MoNi9Zn2 (space group P4/mmm) | r2SCAN meta-GGA | transport spin polarization (negative if minority spins dominate): 0.00 % | lowest intraband plasma frequency over all polarization directions: 1.11 eV | free-carrier plasma frequency along the direction where it is highest: 2.93 eV | electron mean free path–resistivity product λρ_0: 21.9 10⁻¹⁶ Ω m² | ρλ along the best axis: 15.3 10⁻¹⁶ Ω m² | highest ρλ among the transport axes: 157.5 10⁻¹⁶ Ω m²